{"formula": "chalcopyrite copper gallium diselenide", "case": "+0.5% biaxial strain in the (001) plane", "xc": "DFT-PBE", "lowest optical-branch frequency at the BZ center (negative for an imaginary mode) [cm^-1]": 62.46}
{"formula": "AuMgNa4", "sg": "I422", "xc": "DFT-PBEsol", "D(E) averaged from about 0.2 eV below to about 0.2 eV above EF [states/eV per atom]": 0.398}
{"formula": "AlGa2P3", "sg": "P3m1", "case": "-2.4% uniaxial strain along [1-100]", "xc": "DFT-PBEsol", "cell volume per atom [Å^3/atom]": 20}
{"formula": "Ti2ZrPb3O9", "sg": "Pmm2", "xc": "PW91", "cell volume per atom [Å^3/atom]": 14}